Mg$_{4}$O (space group R$\bar{3}$m) by r2SCAN -> ΔH$_{f}$ -0.99 eV atom⁻¹